Simulation summary

optB88-vdW//rev-vdW-DF2 gives CH3N(CH3)CCH2* → CH3N(CH3)CCH* + H* on Al/Ni-terminated NiAl(110) (remark: not checked against measurements) a reaction energy (each species adsorbed separately) of 0.22 eV.
r²SCAN+rVV10//rev-vdW-DF2 predicts that the reaction tmm* → CH2C(CH)CH2* + H* on Al-terminated RuAl(100) (tmm: trimethylenemethane) (remark: the same calculation in rev-vdW-DF2 missed its lab check) has an activation barrier from the adsorbed reactant of 1.58 eV.
HSE06+rVV10 on r²SCAN+rVV10 geometries gives 1T-TiS2 monolayer, free-standing, with adjacent upper-face and lower-face S vacancies at minimum separation and one Pt atom (remark: not checked against measurements; the empty opening is metastable) a barrier to pass through the sheet from where it lands of 0.90 eV.
DD-RSH-CAM gives P on B's site in h-BN [P63/mmc] a zero phonon line (electron capture at charge +1) of 4.38 eV, a relaxation energy (electron capture at charge +1) of 1.14 eV, a mean phonon energy (electron capture at charge +1) of 103 meV, a lower bound on the Huang Rhys factor (electron capture at charge +1) of 11.1, a classical barrier to nonradiative capture (electron capture at charge +1) of 2.31 eV and an emission peak if radiative (electron capture at charge +1) of 3.24 eV.
rev-vdW-DF2//r²SCAN+rVV10 gives tetrakis(dimethylamido)hafnium adsorbed on a full inhibitor layer of ethanol (bound by EtOH → C2H5O* + ½ H2; 4.7 per nm²) on bare Cu(111) (1.48 nm² cell) (remark: not checked against measurements) a molecular adsorption energy (negative if bound) of -0.53 eV.
harmonic transition-state theory on RPBE//rev-vdW-DF2 gives the elementary step BH3* + Cl* ⟶ BH2* + HCl* on Cl-precovered Rh(111) at 6.0 Cl per nm² (slab area 1.01 × 10⁻¹⁴ cm² per cell) (remark: the barrier may be too high, as the path starts above the reactants' lowest state; the layer rearranges into a higher form than its reference, and a lower one may exist; only an estimate, as no saddle converged) a log10 of the forward rate constant in s⁻¹ (200 °C, per site at unit coverages) of 0.8, a log10 of the forward rate constant in s⁻¹ (300 °C, per site at unit coverages) of 3.0, a log10 of the forward rate constant in s⁻¹ (400 °C, per site at unit coverages) of 4.5 and a log10 of the backward rate constant in s⁻¹ (300 °C, per site at unit coverages) of 4.6.
B3LYP-D4/C-PCM predicts that OH⁻ attack on a GaCl2(H2O)-SbH2 cluster representing GaSb with Ga–Sb bond rupture in aqueous medium (3 additional explicit water molecules, 1 M etchant, hydrolysis) (remark: this method missed its lab check; the metal has fewer neighbors than in many solids, so may react far more easily than its film; the metal may hold too few waters; ωB97M-V's barriers on metals are below measured ones) has a Gibbs energy rise at 25 °C (between the two points that set ωB97M-V's barrier) of 173.1 kJ/mol.
LAK on r²SCAN geometries predicts that a Ga atom (bonded to 4 O; 3.52 Å from the defect) at an O vacancy holding two H (charge +2; as one H on metal and a hydroxyl; the missing O was bonded to 1 In and 2 Ga; nearest metals Ga at 1.7 Å, In at 2.2 Å, Ga at 2.5 Å, Zn at 3.0 Å and Ga at 3.5 Å) in InGaZnO4 (amorphous, low density, 5.53 g/cm³) (remark: such values missed their lab check; a learned potential made the glass) has a quadrupole coupling C_Q of ⁷¹Ga of 12.7 MHz.